compound	method	remark	result
melt-quenched amorphous Ta0.67Ti0.13Ge0.12Hf0.08O2.33	r2SCAN+rVV10	a learned potential made the glass; this method failed its lab check; its conductivities tend to be low	κ_AF(100 K) 0.359 W m⁻¹ K⁻¹; κ_AF(150 K) 0.487 W m⁻¹ K⁻¹; κ_AF(200 K) 0.581 W m⁻¹ K⁻¹; κ_AF(250 K) 0.651 W m⁻¹ K⁻¹; κ_AF(400 K) 0.772 W m⁻¹ K⁻¹; κ_AF(500 K) 0.813 W m⁻¹ K⁻¹
amorphous La46Hf40Sc14 oxide	r2SCAN+rVV10	a learned potential made the glass; this method failed its lab check; its conductivities tend to be low	κ_AF(100 K) 0.410 W m⁻¹ K⁻¹; κ_AF(150 K) 0.554 W m⁻¹ K⁻¹; κ_AF(200 K) 0.655 W m⁻¹ K⁻¹; κ_AF(250 K) 0.725 W m⁻¹ K⁻¹; κ_AF(400 K) 0.829 W m⁻¹ K⁻¹; κ_AF(500 K) 0.859 W m⁻¹ K⁻¹
melt-quenched amorphous Ge0.3As0.06Te0.64	r2SCAN+rVV10	a learned potential made the glass; this method failed its lab check; its conductivities tend to be low	κ_AF(600 K) 0.135 W m⁻¹ K⁻¹
melt-quenched amorphous Zn0.52In0.33Si0.15O1.32	r2SCAN+rVV10	a learned potential made the glass; this method failed its lab check; its conductivities tend to be low	κ_AF(100 K) 0.426 W m⁻¹ K⁻¹; κ_AF(150 K) 0.544 W m⁻¹ K⁻¹; κ_AF(200 K) 0.620 W m⁻¹ K⁻¹; κ_AF(250 K) 0.672 W m⁻¹ K⁻¹; κ_AF(400 K) 0.750 W m⁻¹ K⁻¹; κ_AF(500 K) 0.774 W m⁻¹ K⁻¹
melt-quenched amorphous Hf0.69Si0.31O2	r2SCAN+rVV10	a learned potential made the glass; this method failed its lab check; its conductivities tend to be low	κ_AF(100 K) 0.341 W m⁻¹ K⁻¹; κ_AF(150 K) 0.462 W m⁻¹ K⁻¹; κ_AF(200 K) 0.553 W m⁻¹ K⁻¹; κ_AF(250 K) 0.620 W m⁻¹ K⁻¹; κ_AF(400 K) 0.735 W m⁻¹ K⁻¹; κ_AF(500 K) 0.773 W m⁻¹ K⁻¹
melt-quenched amorphous silicon aluminum oxynitride (Al/(Si+Al) = 0.37, N/(N+O) = 0.24)	r2SCAN+rVV10	a learned potential made the glass; this method failed its lab check; its conductivities tend to be low	κ_AF(100 K) 0.457 W m⁻¹ K⁻¹; κ_AF(150 K) 0.688 W m⁻¹ K⁻¹; κ_AF(200 K) 0.859 W m⁻¹ K⁻¹; κ_AF(250 K) 0.984 W m⁻¹ K⁻¹; κ_AF(400 K) 1.21 W m⁻¹ K⁻¹; κ_AF(500 K) 1.28 W m⁻¹ K⁻¹
amorphous Sb47Se29Te24	r2SCAN+rVV10	a learned potential made the glass; this method failed its lab check; its conductivities tend to be low	κ_AF(100 K) 0.151 W m⁻¹ K⁻¹; κ_AF(150 K) 0.159 W m⁻¹ K⁻¹; κ_AF(200 K) 0.162 W m⁻¹ K⁻¹; κ_AF(250 K) 0.163 W m⁻¹ K⁻¹; κ_AF(400 K) 0.165 W m⁻¹ K⁻¹; κ_AF(500 K) 0.165 W m⁻¹ K⁻¹
melt-quenched amorphous Ge0.33As0.09Te0.58	r2SCAN+rVV10	a learned potential made the glass; this method failed its lab check; its conductivities tend to be low	κ_AF(600 K) 0.145 W m⁻¹ K⁻¹
melt-quenched amorphous S-Li-P (37.5 at.% Li and 12.5 at.% P, balance S)	r2SCAN+rVV10	a learned potential made the glass; this method failed its lab check; its conductivities tend to be low	κ_AF(600 K) 0.439 W m⁻¹ K⁻¹
melt-quenched amorphous Pb0.45Nb0.27Zr0.2Bi0.08O1.65	r2SCAN+rVV10	a learned potential made the glass; the cells have voids; this method failed its lab check; its conductivities tend to be low	κ_AF(600 K) 0.563 W m⁻¹ K⁻¹
melt-quenched amorphous silicon zirconium aluminum oxynitride (Zr/(Si+Zr+Al) = 0.25, Al/(Si+Zr+Al) = 0.21, N/(N+O) = 0.51)	r2SCAN+rVV10	a learned potential made the glass; this method failed its lab check; its conductivities tend to be low	κ_AF(100 K) 0.422 W m⁻¹ K⁻¹; κ_AF(150 K) 0.630 W m⁻¹ K⁻¹; κ_AF(200 K) 0.786 W m⁻¹ K⁻¹; κ_AF(250 K) 0.902 W m⁻¹ K⁻¹; κ_AF(400 K) 1.11 W m⁻¹ K⁻¹; κ_AF(500 K) 1.18 W m⁻¹ K⁻¹
melt-quenched amorphous hafnium lanthanum silicon oxynitride (La/(Hf+La+Si) = 0.23, Si/(Hf+La+Si) = 0.07, N/(N+O) = 0.43)	r2SCAN+rVV10	a learned potential made the glass; this method failed its lab check; its conductivities tend to be low	κ_AF(600 K) 0.844 W m⁻¹ K⁻¹
melt-quenched amorphous Hf0.77Ti0.23O2	r2SCAN+rVV10	a learned potential made the glass; this method failed its lab check; its conductivities tend to be low	κ_AF(100 K) 0.404 W m⁻¹ K⁻¹; κ_AF(150 K) 0.573 W m⁻¹ K⁻¹; κ_AF(200 K) 0.706 W m⁻¹ K⁻¹; κ_AF(250 K) 0.803 W m⁻¹ K⁻¹; κ_AF(400 K) 0.963 W m⁻¹ K⁻¹; κ_AF(500 K) 1.01 W m⁻¹ K⁻¹
melt-quenched amorphous Al0.59Li0.34Si0.07O1.2	r2SCAN+rVV10	a learned potential made the glass; this method failed its lab check; its conductivities tend to be low	κ_AF(600 K) 1.63 W m⁻¹ K⁻¹
melt-quenched amorphous Ti0.66W0.22Nb0.12O2.28	r2SCAN+rVV10	a learned potential made the glass; this method failed its lab check; its conductivities tend to be low	κ_AF(100 K) 0.418 W m⁻¹ K⁻¹; κ_AF(150 K) 0.591 W m⁻¹ K⁻¹; κ_AF(200 K) 0.715 W m⁻¹ K⁻¹; κ_AF(250 K) 0.805 W m⁻¹ K⁻¹; κ_AF(400 K) 0.956 W m⁻¹ K⁻¹; κ_AF(500 K) 1.01 W m⁻¹ K⁻¹
melt-quenched amorphous Nb0.47Ti0.38Si0.15O2.23	r2SCAN+rVV10	a learned potential made the glass; this method failed its lab check; its conductivities tend to be low	κ_AF(600 K) 1.01 W m⁻¹ K⁻¹
melt-quenched amorphous Hf0.59Ta0.22Al0.19O2.02	r2SCAN+rVV10	a learned potential made the glass; this method failed its lab check; its conductivities tend to be low	κ_AF(600 K) 0.981 W m⁻¹ K⁻¹
melt-quenched amorphous Ge0.31As0.14Se0.55	r2SCAN+rVV10	a learned potential made the glass; this method failed its lab check; its conductivities tend to be low	κ_AF(600 K) 0.171 W m⁻¹ K⁻¹
melt-quenched amorphous Al0.53Zr0.47O1.73	r2SCAN+rVV10	a learned potential made the glass; this method failed its lab check; its conductivities tend to be low	κ_AF(100 K) 0.488 W m⁻¹ K⁻¹; κ_AF(150 K) 0.738 W m⁻¹ K⁻¹; κ_AF(200 K) 0.929 W m⁻¹ K⁻¹; κ_AF(250 K) 1.07 W m⁻¹ K⁻¹; κ_AF(400 K) 1.30 W m⁻¹ K⁻¹; κ_AF(500 K) 1.37 W m⁻¹ K⁻¹
amorphous Al51Mg29Y20 oxynitride with 23% N	r2SCAN+rVV10	a learned potential made the glass; this method failed its lab check; its conductivities tend to be low	κ_AF(100 K) 0.480 W m⁻¹ K⁻¹; κ_AF(150 K) 0.726 W m⁻¹ K⁻¹; κ_AF(200 K) 0.904 W m⁻¹ K⁻¹; κ_AF(250 K) 1.03 W m⁻¹ K⁻¹; κ_AF(400 K) 1.24 W m⁻¹ K⁻¹; κ_AF(500 K) 1.30 W m⁻¹ K⁻¹
amorphous Si50La21Ti19Al10 oxide	r2SCAN+rVV10	a learned potential made the glass; this method failed its lab check; its conductivities tend to be low	κ_AF(100 K) 0.381 W m⁻¹ K⁻¹; κ_AF(150 K) 0.522 W m⁻¹ K⁻¹; κ_AF(200 K) 0.622 W m⁻¹ K⁻¹; κ_AF(250 K) 0.693 W m⁻¹ K⁻¹; κ_AF(400 K) 0.819 W m⁻¹ K⁻¹; κ_AF(500 K) 0.863 W m⁻¹ K⁻¹
melt-quenched amorphous As0.47Te0.53	r2SCAN+rVV10	a learned potential made the glass; this method failed its lab check; its conductivities tend to be low	κ_AF(600 K) 0.131 W m⁻¹ K⁻¹
melt-quenched amorphous Ge0.34Te0.37Se0.29	r2SCAN+rVV10	a learned potential made the glass; this method failed its lab check; its conductivities tend to be low	κ_AF(100 K) 0.131 W m⁻¹ K⁻¹; κ_AF(150 K) 0.137 W m⁻¹ K⁻¹; κ_AF(200 K) 0.140 W m⁻¹ K⁻¹; κ_AF(250 K) 0.141 W m⁻¹ K⁻¹; κ_AF(400 K) 0.142 W m⁻¹ K⁻¹; κ_AF(500 K) 0.143 W m⁻¹ K⁻¹
melt-quenched amorphous In0.06Ge0.23Sb0.22Se0.49	r2SCAN+rVV10	a learned potential made the glass; this method failed its lab check; its conductivities tend to be low	κ_AF(600 K) 0.175 W m⁻¹ K⁻¹
amorphous Al86Mg14 oxide	r2SCAN+rVV10	a learned potential made the glass; this method failed its lab check; its conductivities tend to be low	κ_AF(600 K) 1.89 W m⁻¹ K⁻¹
amorphous Si38B37H25 at 2.259 g/cm³	r2SCAN+rVV10	a learned potential made the glass; this method failed its lab check; its conductivities tend to be low	κ_AF(600 K) 0.673 W m⁻¹ K⁻¹
melt-quenched amorphous hafnium yttrium oxynitride (Y/(Hf+Y) = 0.22, N/(N+O) = 0.47)	r2SCAN+rVV10	a learned potential made the glass; this method failed its lab check; its conductivities tend to be low	κ_AF(600 K) 0.911 W m⁻¹ K⁻¹
melt-quenched amorphous B0.51C0.14N0.35 (density 2.341 g/cm³)	r2SCAN+rVV10	a learned potential made the glass; this method failed its lab check; its conductivities tend to be low	κ_AF(600 K) 2.51 W m⁻¹ K⁻¹
melt-quenched amorphous Zr0.48Ta0.42Hf0.1O2.21	r2SCAN+rVV10	a learned potential made the glass; this method failed its lab check; its conductivities tend to be low	κ_AF(600 K) 1.05 W m⁻¹ K⁻¹
amorphous As38Si29Se33	r2SCAN+rVV10	a learned potential made the glass; this method failed its lab check; its conductivities tend to be low	κ_AF(100 K) 0.144 W m⁻¹ K⁻¹; κ_AF(150 K) 0.157 W m⁻¹ K⁻¹; κ_AF(200 K) 0.163 W m⁻¹ K⁻¹; κ_AF(250 K) 0.167 W m⁻¹ K⁻¹; κ_AF(400 K) 0.172 W m⁻¹ K⁻¹; κ_AF(500 K) 0.173 W m⁻¹ K⁻¹
amorphous Hf71Ta12Al10Zr7 oxide	r2SCAN+rVV10	a learned potential made the glass; this method failed its lab check; its conductivities tend to be low	κ_AF(100 K) 0.395 W m⁻¹ K⁻¹; κ_AF(150 K) 0.550 W m⁻¹ K⁻¹; κ_AF(200 K) 0.671 W m⁻¹ K⁻¹; κ_AF(250 K) 0.761 W m⁻¹ K⁻¹; κ_AF(400 K) 0.910 W m⁻¹ K⁻¹; κ_AF(500 K) 0.957 W m⁻¹ K⁻¹
amorphous Si39Ti31Nb30 oxide	r2SCAN+rVV10	a learned potential made the glass; this method failed its lab check; its conductivities tend to be low	κ_AF(100 K) 0.426 W m⁻¹ K⁻¹; κ_AF(150 K) 0.578 W m⁻¹ K⁻¹; κ_AF(200 K) 0.685 W m⁻¹ K⁻¹; κ_AF(250 K) 0.764 W m⁻¹ K⁻¹; κ_AF(400 K) 0.905 W m⁻¹ K⁻¹; κ_AF(500 K) 0.955 W m⁻¹ K⁻¹